Calculated properties

Task: estimate the r²SCAN result for Sb₃₁Si₁₆SnZn₁₆ (001) (space group C2, no. 5).
Answer: surface energy per unit area 0.70 J/m2

Q: What does r²SCAN give for ClCs₁₆F₁₅ (111) (space group Fm3̄m, no. 225) (remark: perhaps lowered by a distortion)?
A: The surface energy per unit area is 0.19 J/m2.

Task: estimate the r²SCAN result for the (012) surface of MnP-type NiSi (space group Pnma) (no spin).
Answer: surface energy per unit area 1.81 J/m2

Task: estimate the RPBE result for CoFe₃ (101) (space group P4/mmm, no. 123).
Answer: surface energy per unit area 2.33 J/m2

Q: What does r²SCAN give for HgSe₄Zn₃ (310) (space group P4̄3m, no. 215) (remark: perhaps lowered by a distortion)?
A: The surface energy per unit area is 0.42 J/m2.

Task: estimate the r²SCAN result for the (321) surface of Mg4PdGa (space group I422).
Answer: surface energy per unit area 0.95 J/m2

Task: estimate the r²SCAN result for CdIr₂Sm₂ (101) (space group Immm, no. 71).
Answer: surface energy per unit area 1.28 J/m2

Q: What does r²SCAN give for Ca₃Ge₄Os₄ (310) (space group I4̄3m, no. 217)?
A: The surface energy per unit area is 1.57 J/m2.

Q: What does r²SCAN give for Pd₃Se₄ (111) (space group Fd3̄m, no. 227)?
A: The surface energy per unit area is 0.51 J/m2.

Q: What does r2SCAN+rVV10 give for K₂SnTe₄Zn (211) (space group I4̄2m, no. 121)?
A: The surface energy per unit area is 0.40 J/m2.

Task: estimate the r²SCAN result for AlGa₇Sb₈ (100) (space group F4̄3m, no. 216).
Answer: surface energy per unit area 0.75 J/m2

Task: estimate the r²SCAN result for CoHf₅Sb₂ (110) (space group I4/mcm, no. 140).
Answer: surface energy per unit area 1.31 J/m2

Q: What does r2SCAN+rVV10 give for Au₂BaBi₄ (110) (space group P4₂/mnm, no. 136)?
A: The surface energy per unit area is 0.49 J/m2.

Task: estimate the r2SCAN+U result for spinel nickel germanate (100).
Answer: surface energy per unit area 1.66 J/m2

Task: estimate the r²SCAN result for Ba₈O₄₈Sr₈Ti₁₅Zr (110) (space group Imm2, no. 44).
Answer: surface energy per unit area 1.14 J/m2

Q: What does r²SCAN give for In₈P₈S₈SnZn₇ (3̄41) (space group P1, no. 1)?
A: The surface energy per unit area is 0.55 J/m2.

Q: What does r²SCAN give for Fe₁₃Ni₃ (211) (space group Amm2, no. 38)?
A: The surface energy per unit area is 2.53 J/m2.

Q: What does PBEsol give for AsTe₃Zr₃ (102) (space group P2₁/m, no. 11)?
A: The surface energy per unit area is 0.50 J/m2.

Q: What does r2SCAN+U give for Fe₂Ga₃O₁₂Y₃ (100) (space group Ia3̄d, no. 230) (remark: may be polar)?
A: The surface energy per unit area is 1.58 J/m2.

Q: What does PBEsol give for the (11-22) surface of Ta5Si3N (space group P63/mcm)?
A: The surface energy per unit area is 2.33 J/m2.

Q: What does r²SCAN give for the (210) surface of K2SnSe3 (space group P-1)?
A: The surface energy per unit area is 0.16 J/m2.

Q: What does r2SCAN+rVV10 give for BeCdSe₂ (110) (space group Pna2₁, no. 33)?
A: The surface energy per unit area is 0.51 J/m2.

Q: What does r2SCAN+rVV10 give for GaPb₂Sb (114) (space group I4̄2d, no. 122)?
A: The surface energy per unit area is 0.55 J/m2.

Q: What does r²SCAN give for Ge₄Ti₃Zr₂ (120) (space group Pnma, no. 62)?
A: The surface energy per unit area is 1.95 J/m2.

Task: estimate the r2SCAN+rVV10 result for the (010) surface of ruarsite (AsRuS) (space group P2₁/c, no. 14).
Answer: surface energy per unit area 1.57 J/m2

Task: estimate the r²SCAN result for GaTa (110) (space group P4/mmm, no. 123).
Answer: surface energy per unit area 1.79 J/m2

Task: estimate the r²SCAN result for the (001) surface of La2Pd4GaGe3 (space group P4mm).
Answer: surface energy per unit area 1.07 J/m2

Task: estimate the r²SCAN result for Al₄Ca₃O₁₀Zn (101) (space group Pca2₁, no. 29) (remark: perhaps lowered by a distortion).
Answer: surface energy per unit area 1.46 J/m2

Q: What does r²SCAN give for the (122) surface of La3Mg2Ag3In (space group Amm2)?
A: The surface energy per unit area is 0.91 J/m2.

Q: What does r²SCAN give for the (110) surface of chalcopyrite AgGaS2 (space group I-42d)?
A: The surface energy per unit area is 0.46 J/m2.

Q: What does r2SCAN+rVV10 give for Al₅Ca (112̄1) (space group P6/mmm, no. 191)?
A: The surface energy per unit area is 0.96 J/m2.

Task: estimate the r²SCAN result for pyrochlore Lu₂O₇V₂ (111) (space group Fd3̄m, no. 227).
Answer: surface energy per unit area 0.97 J/m2